First-principles data

We ran r²SCAN+rVV10 on an F atom (bonded to Ta of the surface; one of 2 alike) of reacted CF4 (split into CF2 (on Ta) and 2 × F (on Ta)) on bare cubic TaN(100), distorted (coverage 0.65 per nm²) (remark: the thin slab distorts; the surface is metastable, as it has a lower form; other products may be lower) and found that its bond length F-Ta (to the surface) is 1.91 Å and its height above the adsorbate-free surface's top heavy atom is 1.4 Å. We ran r²SCAN+rVV10 on an F atom (bonded to Ta; one of 3 alike) of intact adsorbed TaF5 on clean NiAl(110) (surface coverage 1.08 nm⁻²) and found that its bond length F-Ta is 1.86 Å and its height above the adsorbate-free surface's top heavy atom is 2.9 Å.